We ran HSE06 on Cu2InSe2S in Cc, No. 9 and found that its crystal density is 5.40 g/cc and its signed distance to the hull of all other phases (positive above) is 58 meV/atom.
When orthorhombic calcium silicon nitride is calculated with HSE06, the calculated direct band gap is 4.76 eV, the crystal density is 3.31 g/cc and the signed distance to the hull of all other phases (positive above) is 15 meV/atom. As measured, it has an optical gap of 4.16 eV (orthorhombic, powder, diffuse reflection spectrum).
When the VMo4Si3(110) surface in I4/mcm, No. 140 is calculated with RPBE, the ΔE_ads of undissociated H2 at the RPBE level is -0.29 eV.
We ran r2SCAN on the Co4Ni(231) surface in I4/m, No. 87 and found that its surface energy is 2.56 J/m^2.